{"formula": "CaLa2Cu4Si4", "sg": "Immm", "case": "neutral Cu on the Si site (CuSi) (3-fold site), 33 atoms per supercell", "xc": "N12", "density of states within about 0.4 eV of the Fermi energy [states/eV per atom]": 0.482}
{"formula": "HfRhPtAl", "sg": "I-4m2", "xc": "BLYP", "density of states within about 0.4 eV of the Fermi energy [states/eV per atom]": 0.392}
{"formula": "IrAu5", "sg": "P-1", "xc": "r²SCAN", "density of states within about 0.4 eV of the Fermi energy [states/eV per atom]": 0.447, "degree of spin polarisation around EF [%]": -10.33}
{"formula": "Ni4GeSi3", "sg": "Cmc21", "case": "Al substituting for Si (next to 6 Ni and 2 Si), 8.33% Al", "xc": "HSE12", "density of states within about 0.4 eV of the Fermi energy [states/eV per atom]": 0.181}
{"formula": "AuCu4In", "sg": "F-43m", "xc": "AM05", "density of states within about 0.4 eV of the Fermi energy [states/eV per atom]": 0.341}
{"formula": "Nb4Te5S", "sg": "Cm", "xc": "GGA-PBEsol", "density of states within about 0.4 eV of the Fermi energy [states/eV per atom]": 0.524}
{"formula": "NbWRuCo5", "sg": "Pmm2", "case": "neutral W on the Ru site (WRu), 32 atoms per supercell", "xc": "r²SCAN", "density of states within about 0.4 eV of the Fermi energy [states/eV per atom]": 0.777}
{"formula": "Mg7Au", "sg": "Fm-3m", "case": "neutral O interstitial, 64-atom cell", "xc": "r2SCAN+D3(BJ)-ATM", "remark": "doubtful", "density of states within about 0.4 eV of the Fermi energy [states/eV per atom]": 0.418}